Calculated properties

AlN (aluminum nitride), S dopant on a N site neighboring a missing Al atom, charge +1, spin 3/2, about Cs symmetry, nucleus: N with 3 Al at 1.88 to 1.90 Å, with the most spin, mean of 3 alike by DFT-HSE06 (remark: the ground state is unsure) → net p spin on the atom (in its PAW sphere) 0.516 electrons
α-cristobalite SiO₂(101), reconstructed and bearing NH₂, with 0.6 HF nm⁻² adsorbed, lateral cell area of 1.63 nm² by r2SCAN+rVV10 (remark: from a provisional projection; the surface is metastable, as it has a lower form) → mean H-N ICOHP (added H bonded to 1 N) -8.78 eV, mean H-N bond order ICOBI (added H bonded to 1 N) 0.91
amorphous 3:1:2 indium-gallium-zinc oxide, O atom (bonded to 2 In and 1 Ga; 2.97 Å from the defect) at interstitial H (charge -1; as H on metal; nearest metals Zn at 1.7 Å, In at 1.9 Å, In at 2.2 Å, In at 2.8 Å and In at 3.2 Å) by HSE06 on r2SCAN geometries (remark: such values missed their lab check; a learned potential made the glass; usually not the lowest form at this charge) → quadrupole coupling C_Q of ¹⁷O 4.27 MHz
m-hafnium dioxide, Al dopant on a Hf site neighboring a W dopant on a Hf site, defect charge 0, electron spin 1/2, point symmetry ~C1 by r2SCAN on HSE06 geometries → net spin on all the Al atoms 0.00 electrons, net spin on all the Hf atoms 0.05 electrons, net spin on all the O atoms 0.23 electrons, net spin on all the W atoms 0.73 electrons
the reaction AlI* → Al* + I* on Al/Rh-terminated RhAl(110) precovered with 8.9 O per nm², 1.01 nm² cell by rev-vdW-DF2 (remark: this method missed its lab check on clean surfaces' barriers; the surface itself rearranges; may include a further rebuilding of the surface) → activation barrier from the adsorbed reactant 0.82 eV, reverse activation barrier from the separately adsorbed products 0.83 eV, energy of the transition state less that on the clean surface, both relative to the gas -0.60 eV
wurtzite beryllia in P6₃mc, Pdᵢ diffusion, path: the lowest for long-range travel within one plane, charge 0 by DFT-PBEsol (remark: not checked against measurements) → lowest principal value of the saddle's elastic dipole less the ground state's orientation average (positive if it expands the crystal) -2.9 eV, middle principal value of the saddle's elastic dipole less the ground state's orientation average (positive if it expands the crystal) 3.4 eV, highest principal value of the saddle's elastic dipole less the ground state's orientation average (positive if it expands the crystal) 6.4 eV
Sb-site-doped InSb (F-43m) with 9.0×10²⁰ Bi atoms per cm³ (6.25% of that sublattice), periodic dopant array, charge state q = 0, cell fixed to the undoped r2SCAN+rVV10 lattice, no SOC by LAK on r2SCAN geometries (remark: not checked against measurements) → number of free carriers per dopant in the host's bands 0.00
Se-substituted In₂O₃ (Ia-3, 2.08% of O atoms replaced, dopant density 9.5×10²⁰ cm⁻³), neutral dopants in a periodic supercell, undoped r2SCAN lattice parameters, without SOC by HSE06 on r2SCAN geometries (remark: not checked against measurements; other states lie between the host-like edges) → calculated gap between the doped cell's filled and empty bands (at the sampled k-points) 1.787 eV
ZrSi2 in Cmcm, C49 structure, axes c < a < b, in tension along [100], other stresses relaxed by DFT-r2SCAN (remark: past the first instability in r2SCAN) → strain energy (at 10% tensile strain) 90.2 meV/atom, strain energy (at 12.5% tensile strain) 134.5 meV/atom, strain energy (at 15% tensile strain) 184.5 meV/atom, strain energy (at 17.5% tensile strain) 238.6 meV/atom, strain energy (at 20% tensile strain) 295.5 meV/atom, strain energy (at 22.5% tensile strain) 353.7 meV/atom
hexagonal cadmium(II) sulfide, Gd dopant on a Cd site, using elemental reference phases for the atomic chemical potentials by rev-vdW-DF2 with HSE06 band edges (remark: the guest's 4f shell is frozen; not checked against measurements) → formation energy with Fermi level in mid gap -2.99 eV, most stable charge with Fermi level in mid gap 1 e
CH₃CHCH₂ adsorbed on the Al-terminated Ni₂Al₃(101̄1) surface by optB88-vdW//rev-vdW-DF2 (remark: the same calculation in rev-vdW-DF2 missed its lab check) → adsorption energy (negative if bound) -1.63 eV, formation energy (against CH4(g) and H2(g)) 1.17 eV
interstitially incorporated O₂ molecule in underdense amorphous InGaZnO₄ (density 4.75 g cm⁻³), located by a void, where at net charge 0 it sits as triplet molecular O₂, one end forming a 2.42 Å Zn–O bond and the other O free of metal bonds by DFT-HSE06 (remark: a learned potential made the glass; not checked against measurements, and a related check on crystals missed; one site in one model) → transition level below conduction band (0/-2) 0.35 eV, transition level below conduction band (0/-1) 0.43 eV, transition level below conduction band (-1/-2) 0.27 eV
gas-phase reaction MoOF4 + Si(OCH3)(OSiH3)3 → Mo(OSi(OSiH3)3)(CH3O)F4, second reactant: a molecular model of a methoxy group; surface modeled: silica by transition-state theory with Eckart tunneling on ωB97M-V//ωB97X-D3(BJ) (ωB97X-V for some structures) (remark: not checked against measurements) → log10 of the rate constant in cm³ molecule⁻¹ s⁻¹ (100 °C, high-pressure limit) -25.1, log10 of the rate constant in cm³ molecule⁻¹ s⁻¹ (200 °C, high-pressure limit) -23.3, log10 of the rate constant in cm³ molecule⁻¹ s⁻¹ (300 °C, high-pressure limit) -22.2, log10 of the rate constant in cm³ molecule⁻¹ s⁻¹ (400 °C, high-pressure limit) -21.3
thermal ALD of Ir on Ir(111) from IrCp(CO)2, then N2O, doses: 10 Pa for 2 s then 100 Pa for 10 s, with 5 s purges by a mean-field microkinetic model on RPBE//rev-vdW-DF2 (worse than guessing on published processes) (remark: this model missed its lab check; the precursor already loosens a ligand as it lands; the model has no sink for the precursor's carbon, so any that stays limits growth; no sign that the precursor is stable) → highest temperature of the ALD window (scanned from 50 to 400 °C) 400 °C
clean (111) surface of copper, band of the C-C stretch of CH bonded to two C and Ru (the higher in wavenumber of 2 such; 2 modes per cell) at the reacting site after the step RuCp2 → Ru(C5H5)* + C5H5*, lateral cell size 0.9 nm² by rev-vdW-DF2 (remark: the product may have lower forms) → mean length of the stretching bonds 1.437 Å
one carbon atom introduced into the amorphous Ta₄N structure, averaged over supercells, no ZPE correction by RPBE on rescaled r2SCAN geometries (remark: not checked against measurements; a cell of the glass isn't fully settled; a most stable site has a host atom moved to another place, and a lower one may have been missed; the glass itself settled at a site, which makes this unsure; a learned potential made the glass) → solution energy at the most stable site (per atom, from diamond) -1.52 eV
NH₂/NH-terminated β-Si₃N₄(0001) (6.0 NH₂/nm², 6.0 NH/nm²), etch step (*N)2(*NH)Si(CH3) + HCl(g) → (*N)2(*NH)SiCl + CH4(g) (HCl replacing CH3), periodic slab with a lateral area of 1.50 nm² by RPBE//r2SCAN+rVV10 (remark: r2SCAN+rVV10 missed its lab check on barriers; a higher saddle may lie on the way; a proton is already shared or passed in the adsorbed state; the saddle may be that of another motion) → activation barrier (from the adsorbed state) 1.82 eV, overall barrier (largest rise from any state to a later one, desorption included) 1.82 eV
fluorinated ZnO(101̄0) (wurtzite) with F at 11.9 per nm², surface Zn atom (bonded to O and 2 F, and to O of the adsorbate; 0.3 Å below the adsorbate-free surface's top heavy atom) beside intact adsorbed hexafluoroacetylacetone (enol), adsorbed at a surface density of 0.75 × 10¹⁴ per cm² by HSE06 ΔSCF on r2SCAN+rVV10 geometries (remark: its lab check passed, but had no case like this; the surface is metastable, as it has a lower form; its calibration, in a metal, may not carry over; at best metastable, as a reacted form is lower; a bond of the surface opens) → core-level Zn 2p3/2 binding energy (from the vacuum level of the adsorbate-free surface, calibrated to one measured line) 1028.85 eV
ordered Hf₀.₅Zr₀.₅O₂ in Pc, W dopant on a Hf site neighboring the H interstitial, spin state with total moment 2 μB for defect charge +1 and 1 μB for defect charge 0, metastable form of the defect at charge +1 by DFT-HSE06 (remark: a lower electronic state was found; one vibration describes it poorly; from an extrapolated curve; such values missed their lab check) → Huang Rhys factor (charge 0, from the geometry of charge +1) 25
gaseous TeCl(NHtBu), name: (tert-butylamido)chlorotellurium by ωB97M-V//ωB97X-D3(BJ) (remark: not checked against measurements; the ion is at best metastable) → adiabatic ionization energy 7.83 eV
HfSiO₄ (hafnium orthosilicate) in I4₁/amd, Mn dopant on a Hf site, charge +1, spin 2, about Cs symmetry, nucleus: O with 1 Si at 1.64 Å, 1 Mn at 1.89 Å and 1 Hf at 2.19 Å, 1.89 Å from the atom with the most spin, mean of 2 alike by DFT-HSE06 (remark: the ground state is unsure) → principal ¹⁷O hyperfine value (smallest in size) -1.25 MHz, principal ¹⁷O hyperfine value (middle in size) -4.41 MHz, principal ¹⁷O hyperfine value (largest in size) 9.85 MHz, core-polarization part of the isotropic ¹⁷O hyperfine coupling -2.62 MHz
gaseous SiCl(NMe2)3, name: chlorotris(dimethylamino)silane by binary-encounter-Bethe (BEB) theory on G0W0 levels//ωB97X-D3(BJ) (remark: this method missed its lab check) → peak total electron-impact ionization cross section 32.3 Å²
Si vacancy near the SiO₂/Si₀.₅Ge₀.₅(001) interface (Si₀.₅Ge₀.₅ strained to Si), 2.2 Å deep on the Si₀.₅Ge₀.₅ side of interface 1, 2 Ge + 2 Si nearest neighbours, E_F = E_VBM(Si₀.₅Ge₀.₅), referenced to elemental Si by DFT-HSE06 (remark: one site in one model; not converged with the cell's size; not checked against measurements) → formation energy (charge 0) 1.89 eV
gas-phase reaction of NbF₅ with CH₃C(O)OH to form Nb(CH₃C(O)O)F₄ by proton transfer and HF elimination by r2SCAN-D4//ωB97X-D3(BJ) (remark: the same calculation in ωB97M-V missed its lab check on transition metals' reaction enthalpies) → reaction enthalpy at 298 K -2.1 kJ/mol